DFT results

Calculations on an In atom (bonded to 6 O; 3.63 Å from the defect) at an O vacancy holding two H (charge +2; as one H on metal and a hydroxyl; the missing O was bonded to 2 In and 1 Ga; nearest metals Ga at 1.9 Å, In at 2.0 Å, In at 2.3 Å, Ga at 3.3 Å and Zn at 3.6 Å) in InGaZnO<sub>4</sub> (amorphous, quench rate = 3 K/ps) with DFT-r2SCAN (remark: such values missed their lab check, which had only other elements; a learned potential made the glass) yield a C_Q (e²qQ/h) of ¹¹⁵In of 197 MHz and an electric-field-gradient (EFG) asymmetry η of 0.63.